Computed values

We ran vdW-DF-C09 on MnFeCoNi in Pmmm, No. 47 (at 3 GPa) and found that its density of states within about 0.4 eV of the Fermi level is 1.337 states/eV per atom and its largest spin moment on one atom is 2.042 μB.